First-principles data

Q: What does PBEsol on rescaled r2SCAN geometries give for C trapped at a vacancy in Ti (P63/mmc) (vacancies in equilibrium, under 1 bar each of CH4 and H2, if no compound forms) (remark: not checked against measurements; a site further from the vacancy may bind it more; beyond the dilute limit, so only a formal value)?
A: The log10 of the solubility in C atoms per host atom (800 °C) is -0.7.